Calculations on LaInTe2 (Amm2) with r2SCAN+rVV10 yield an average volume of lanthanum atoms by Bader partitioning of 23.1 Å³, an average volume of indium atoms by Bader partitioning of 24.0 Å³ and an average volume of tellurium atoms by Bader partitioning of 38.5 Å³.
Calculations on Fr4HgAs2 (R-3m) with r2SCAN with spin–orbit coupling yield a spin splitting ΔEVB of 0.00 meV, a valence-band spin-splitting strength αv of 0.00 eV Å, a conduction-electron spin splitting of 0.00 meV and a CB spin-splitting coefficient α of 0.00 eV Å.
With r2SCAN, we obtain for TiFe2Ni9 (P4/mmm) a reflectance (λ = 450 nm) of 66 %, a reflectance (λ = 550 nm) of 67 %, a reflectance (λ = 633 nm) of 68 % and a reflectance (λ = 650 nm) of 68 %.
Calculations on scheelite-type CsRuO4 (I4_1/a) with r2SCAN shifted to the HSE06 gap yield a calculated onset energy in excess of the band gap Eg of 0.08 eV, an optical absorption edge at 10 μm⁻¹ (direct transitions only) of 1.73 eV, an optical absorption coefficient for vertical transitions at a wavelength of 589 nm of 3.3 per μm and a maximum theoretical PV efficiency for a 0.5-micrometer-thick absorber (direct absorption only) of 14.5 %.